Computed values

compound & space group & case & method & remark & result & expt. \\
\hline
tetragonal EuRh2P2(101) & No. 139 & half a plane of Eu termination above Rh & DFT (r2SCAN) & - & surface energy 1.23 J m-2 & - \\
wurtzite-stannite Cu2HgGeS4 & No. 31 & - & DFT (r2SCAN) & - & energy above the hull (EAH) 1 meV per atom; cohesion energy 3.37 eV per atom; mass per unit volume 5.51 g/cm^3; spin-orbit-corrected formation energy per atom -0.379 eV per atom & density 5.526 g/cm³ (wurtz-stannite, 300 K, X-ray) \\
HfO2 & Pca21 & F on O's site next to interstitial O & hybrid DFT (HSE06) & the host may rearrange around F_O–O_i(-3) & pair binding energy (energy released on pairing) for F_O′ + O_i′′ ⇌ (F_O-O_i)′′′ 1.12 eV & - \\
monoclinic Ca2ICl3 & No. 12 & - & r2SCAN+rVV10 & - & average volume per atom 31.1 Å³ per atom & - \\